## tetragonal TaTiAl2 (space group P4/mmm), 2/2 superlattice
PBE results
density of states within about 0.4 eV of the Fermi level: 0.644 states/eV per atom

## α-magnesium
r²SCAN results
density of states within about 0.4 eV of the Fermi level: 0.356 states/eV per atom
Drude plasma energy (mean over directions): 7.390 eV
Drude plasma energy (in the basal plane): 7.148 eV
Drude plasma energy (along c): 7.850 eV
resistivity times mean free path, ρλ (mean over directions): 10.50 10⁻¹⁶ Ω m²
resistivity times mean free path, ρλ (in the basal plane): 10.98 10⁻¹⁶ Ω m²

## orthorhombic Al (aluminum) (space group Fmmm)
WC results
density of states within about 0.4 eV of the Fermi level: 0.386 states/eV per atom

## cubic Pd (palladium) (space group Fm-3m)
WC results
remark: doubtful
density of states within about 0.4 eV of the Fermi level: 1.609 states/eV per atom